a free-standing (011) film of 8 cation layers cut from monoclinic (P21/c) ZrO2, with 2 × (O replaced by 2 F) on each face per 38 Å² cell by r²SCAN+rVV10 (remark: not checked against measurements) => (d_1,2 − d<sub>bulk</sub>)/d<sub>bulk</sub> for cation planes numbered from the surface (mean over both sides of the slab) 2.8 %, (d_2,3 − d<sub>bulk</sub>)/d<sub>bulk</sub> for cation planes numbered from the surface (mean over both sides of the slab) -1.1 %, (d_3,4 − d<sub>bulk</sub>)/d<sub>bulk</sub> for cation planes numbered from the surface (mean over both sides of the slab) 2.1 %, (d_4,5 − d<sub>bulk</sub>)/d<sub>bulk</sub> for cation planes numbered from the surface (mean over both sides of the slab) -0.5 %
Ba-doped, O-deficient tetragonal ZrO<sub>2</sub> (P42/nmc) with Ba on 3.12% of cation sites and compensating vacancies on 1.56% of O sites, stress-free, Zr<sub>31</sub>BaO<sub>63</sub> SQS supercell, one configuration by DFT-HSE06 (remark: the same calculation in r2SCAN+rVV10 missed its lab check; the tetragonal cell is distorted, and is tetragonal only on average; the cell is held, and may deform if free; linear only in small fields; functionals disagree widely) => average clamped static dielectric constant 34.3, smallest principal component of the clamped static dielectric tensor 21.5, intermediate principal clamped static permittivity ε^S 36.1, largest principal low-frequency dielectric constant, clamped (fixed strain) 45.4
baddeleyite-type hafnium(IV) oxide, H in an interstitial position adjacent to O-site F (H<sub>i</sub>–F<sub>O</sub>), charge -1, spin 1/2, on the O site with 3 Hf at a mean 2.08 Å, about C1 symmetry, nucleus: H with 2 Hf at 2.00 to 2.05 Å, 1 F at 2.14 Å and 3 O at 2.20 to 2.25 Å, part of the defect, 3.11 Å from the atom with the most spin by DFT-HSE06 (remark: this charge is never the stable one) => ¹H Fermi contact coupling -0.26 MHz, electron–nuclear dipolar coupling A<sub>dip</sub> of ¹H (A∥ = A<sub>iso</sub> + 2A_dip) 0.94 MHz, local spin population from Voronoi analysis 0.001 electrons
amorphous In-Ga-Zn oxide (In:Ga:Zn = 3:1:2), O atom (neighbours In at 2.03 Å (which has 5 O), In at 2.05 Å (6 O), In at 2.08 Å (6 O)), defect-free, quenched sample 3 by LAK ΔSCF on r²SCAN geometries (remark: not checked against measurements; a learned potential made the glass) => O 1s BE shift vs. mean O BE of the defect-free film -0.17 eV